First-principles data

At the rev-vdW-DF2 level, the reaction Mo(EtCp)2* → Mo(EtCp)* + (EtCp)* on Mo(110) shows a Mo-C distance in the transition state (breaking bond) of 3.22 Å, a magnitude of the transition state's imaginary frequency (rigid slab) of 15 cm-1, a net Bader charge on the adsorbate in the transition state of -1.12 e and a zero-point correction to the forward barrier of 0.06 eV.